First-principles data

the aqueous equilibrium [Sr(SO4)(H2O)7] ⇌ [Sr(SO4)(OH)(H2O)5]⁻ + H2O + H⁺ (ligand, in any protonation state: sulfate) was studied in PBE0-D3(BJ)/SMD//B3LYP-D4 with no outer waters and a literature proton hydration energy (remark: the same calculation in ωB97M-V/SMD missed its lab check; the method's mean absolute error on like measurements is 4.1 log units), where its pKa at 25 °C equals 18.9. Within ωB97M-V/SMD//B3LYP-D4 with 12 explicit outer waters plus a DLPNO-CCSD(T) correction found without them, the reaction [Au(C2H7NO)(H2O)]⁺(aq) ⇌ [Au(C2H7NO)(OH)](aq) + H⁺(aq) (ligand, in any protonation state: ethanolamine) (remark: the same calculation in ωB97M-V/SMD missed its lab check; the method's mean absolute error on like measurements is 1.9 log units) is found to have a pKa at 25 °C of 4.0. the aqueous equilibrium [Au(C3H3O4)(OH)]⁻ ⇌ [Au(C3H2O4)(OH)]²⁻ + H⁺ (ligand, in any protonation state: malonate) was studied in ωB97M-V/SMD//B3LYP-D4 with 12 explicit outer waters plus a DLPNO-CCSD(T) correction found without them (remark: the same calculation in ωB97M-V/SMD missed its lab check; the method's mean absolute error on like measurements is 1.9 log units), where its pKa at 25 °C equals 3.2. the aqueous-phase reaction As(C2O4)(OH) + H2O → As(C2O4)(OH)2⁻ + H⁺ (ligand, in any protonation state: oxalate) was studied in r2SCAN-D4/SMD//B3LYP-D4 with no outer waters and a literature proton hydration energy (remark: the same calculation in ωB97M-V/SMD missed its lab check; the method's mean absolute error on like measurements is 4.0 log units), where its pKa at 25 °C equals 2.0. Within r2SCAN-D4/SMD//B3LYP-D4 with no outer waters and a literature proton hydration energy, the aqueous equilibrium [Sc(C2H5O7P2)(H2O)4] ⇌ [Sc(C2H5O7P2)(OH)(H2O)3]⁻ + H⁺ (ligand, in any protonation state: 1-hydroxyethane-1,1-diphosphonate) (remark: the same calculation in ωB97M-V/SMD missed its lab check; the method's mean absolute error on like measurements is 4.0 log units) is found to have a pKa at 25 °C of 4.2. Within r2SCAN-D4/SMD//B3LYP-D4 with 12 explicit outer waters, the aqueous ionization of [Ce(C2H6O7P2)(OH)(H2O)5]⁺ to [Ce(C2H5O7P2)(OH)(H2O)4] and H⁺ accompanied by H2O loss (ligand, in any protonation state: 1-hydroxyethane-1,1-diphosphonate) (remark: the same calculation in ωB97M-V/SMD missed its lab check; the method's mean absolute error on like measurements is 2.6 log units) is found to have a pKa at 25 °C of -4.7. Within r2SCAN-D4/SMD//B3LYP-D4 with no outer waters and a literature proton hydration energy, the aqueous equilibrium [Ba(C2H5O7P2)(H2O)6]⁻ ⇌ [Ba(C2H4O7P2)(H2O)4]²⁻ + 2 H2O + H⁺ (ligand, in any protonation state: 1-hydroxyethane-1,1-diphosphonate) (remark: the same calculation in ωB97M-V/SMD missed its lab check; the method's mean absolute error on like measurements is 4.0 log units) is found to have a pKa at 25 °C of 13.1. the aqueous equilibrium [Bi(C2H5NO2)(OH)(H2O)3]²⁺ + H2O ⇌ [Bi(C2H4NO2)(OH)(H2O)4]⁺ + H⁺ (ligand, in any protonation state: glycinate) was studied in PBE0-D3(BJ)/SMD//B3LYP-D4 with 12 explicit outer waters (remark: the same calculation in ωB97M-V/SMD missed its lab check; the method's mean absolute error on like measurements is 2.2 log units), where its pKa at 25 °C equals 1.0. the aqueous ionization of [La(C4H4O6)(H2O)7]⁺ to [La(C4H3O6)(H2O)6] and H⁺ accompanied by H2O loss (ligand, in any protonation state: L-tartrate) was studied in ωB97M-V/SMD//B3LYP-D4 with no outer waters and a literature proton hydration energy (remark: this method missed its lab check; the method's mean absolute error on like measurements is 4.1 log units), where its pKa at 25 °C equals 9.8 and its standard Gibbs energy of reaction at 25 °C equals 55.7 kJ/mol. Within LC-ωPBE-D3(BJ)/SMD//B3LYP-D4 with no outer waters and a literature proton hydration energy, the aqueous deprotonation step [AsO2(H3SiO4)(OH)]⁻ → [AsO3(H3SiO4)]²⁻ + H⁺ (ligand, in any protonation state: silicate) (remark: the same calculation in ωB97M-V/SMD missed its lab check; the method's mean absolute error on like measurements is 4.1 log units) is found to have a pKa at 25 °C of 13.5. Within ωB97M-V/SMD//B3LYP-D4 with 12 explicit outer waters plus a DLPNO-CCSD(T) correction found without them, the reaction [Ge(C2O4)2(H2O)2](aq) ⇌ [Ge(C2O4)2(OH)(H2O)]⁻(aq) + H⁺(aq) (ligand, in any protonation state: oxalate) (remark: the same calculation in ωB97M-V/SMD missed its lab check; the method's mean absolute error on like measurements is 1.9 log units) is found to have a pKa at 25 °C of 3.3. the aqueous ionization of [La(C2H6O7P2)(H2O)6]⁺ to [La(C2H5O7P2)(H2O)5] and H⁺ accompanied by H2O loss (ligand, in any protonation state: 1-hydroxyethane-1,1-diphosphonate) was studied in ωB97M-V/SMD//B3LYP-D4 with 12 explicit outer waters (remark: this method missed its lab check; the method's mean absolute error on like measurements is 1.6 log units), where its pKa at 25 °C equals 7.4 and its standard Gibbs energy of reaction at 25 °C equals 42.2 kJ/mol. Within LC-ωPBE-D3(BJ)/SMD//B3LYP-D4 with no outer waters and a literature proton hydration energy, the reaction [Pd(C5H7O2)(H2O)2]⁺(aq) ⇌ [Pd(C5H7O2)(OH)(H2O)](aq) + H⁺(aq) (ligand, in any protonation state: acetylacetonate) (remark: the same calculation in ωB97M-V/SMD missed its lab check; the method's mean absolute error on like measurements is 4.1 log units; a structure keeps a stray imaginary mode) is found to have a pKa at 25 °C of 6.2. Within r2SCAN-D4/SMD//B3LYP-D4 with no outer waters and a literature proton hydration energy, the reaction [Cr(C2H6O7P2)(H2O)4]⁺(aq) ⇌ [Cr(C2H5O7P2)(H2O)4](aq) + H⁺(aq) (ligand, in any protonation state: 1-hydroxyethane-1,1-diphosphonate) (remark: the same calculation in ωB97M-V/SMD missed its lab check; the method's mean absolute error on like measurements is 4.0 log units) is found to have a pKa at 25 °C of -0.9. Within ωB97M-V/SMD//B3LYP-D4 with no outer waters and a literature proton hydration energy, the aqueous equilibrium [TeO(C2H3O2)(OH)4]⁻ ⇌ [TeO2(C2H3O2)(OH)3]²⁻ + H⁺ (ligand, in any protonation state: acetate) (remark: this method missed its lab check; the method's mean absolute error on like measurements is 4.1 log units) is found to have a pKa at 25 °C of 12.7 and a standard Gibbs energy of reaction at 25 °C of 72.6 kJ/mol. the aqueous equilibrium [Cr(C6H5O2)(H2O)4]²⁺ ⇌ [Cr(C6H4O2)(H2O)4]⁺ + H⁺ (ligand, in any protonation state: catecholate) was studied in ωB97M-V/SMD//B3LYP-D4 with no outer waters and a literature proton hydration energy (remark: this method missed its lab check; the method's mean absolute error on like measurements is 4.1 log units), where its pKa at 25 °C equals -6.9 and its standard Gibbs energy of reaction at 25 °C equals -39.6 kJ/mol.